a-InGaZnO4, O atom (bonded to 2 In and 2 Ga; 3.61 Å from the defect) at an O vacancy holding one H (charge -1; as H on metal; the missing O was bonded to 3 In and 1 Ga; nearest metals In at 1.6 Å, In at 1.8 Å, In at 2.2 Å, Zn at 3.5 Å and Ga at 3.6 Å)
functional: r2SCAN
remark: such values missed their lab check; a learned potential made the glass; metals trap two of the electrons, and in HSE06 such forms are almost never as stable as charge +1; the sign means little, as η is near 1
quadrupole coupling C_Q of ¹⁷O: 1.34 MHz
field-gradient asymmetry η: 0.93